DFT results

We ran DFT (PBE) on AgBiO2 [R-3m] (+1% biaxial strain in the (0001) plane) and found that its theoretical energy gap is 0.92 eV.

When w-BN [P6_3mc] (+2% uniaxial strain along [1-100]) is calculated with DFT (PBE), the theoretical energy gap is 5.20 eV. In the lab, unstrained BN (phase not stated) shows a band gap of 5.9 eV (298 K).

When rock-salt CaO (at 9 GPa) is calculated with HSE06@PBE, the theoretical energy gap is 5.61 eV. When CaO (NaCl type, Fm-3m) at ambient pressure is measured, the band gap is 7.0 eV (approximate value).

We ran hybrid DFT (HSE06) on B2NP [Cm] (-2.4% uniaxial strain along [001]) and found that its theoretical energy gap is 0.00 eV.

When In3Ga4P2As5 [R3m] is calculated with DFT (PBEsol), the theoretical energy gap is 0.00 eV.

We ran PBE0@PBE on ordered Ge1.5Si1.5N4 [R3] and found that its theoretical energy gap is 5.32 eV.

When ordered Cd0.5Zn0.5Ge2O5 [Amm2] (-2.4% biaxial strain in the (001) plane) is calculated with hybrid DFT (HSE06), the theoretical energy gap is 2.90 eV.

We ran DFT (r2SCAN) on TlIn3SbBi3 [Amm2] (+3% biaxial strain in the (001) plane, other dimensions held) and found that its theoretical energy gap is 0.00 eV.

When FePtPd2 [Fm-3m] (at 6 GPa) is calculated with WC, the theoretical energy gap is 0.00 eV.

We ran HSE06@PBE on ZrGeSi2O8 [C2] (C2 order with 100% unlike pairs) and found that its theoretical energy gap is 6.44 eV.

We ran rev-vdW-DF2 on PBr3 [P6_3] (+1% biaxial strain in the (0001) plane) and found that its theoretical energy gap is 2.87 eV.

We ran revPBE on MnAu3B2C2 [P-6m2] and found that its theoretical energy gap is 0.00 eV.

When Cu2InGaO4 [P2/m] is calculated with GW (G₀W₀@PBEsol), the theoretical energy gap is 1.86 eV.

We ran HSEsol on SnZnO2 [P4mm] and found that its theoretical energy gap is 2.24 eV.

When SbNbAs2I2 [Imm2] is calculated with DFT (PBEsol), the theoretical energy gap is 0.00 eV.

When rock-salt KF is calculated with DFT (LDA), the theoretical energy gap is 5.66 eV. Experimentally, it has a band gap of 11.0 eV (rock-salt, approximate).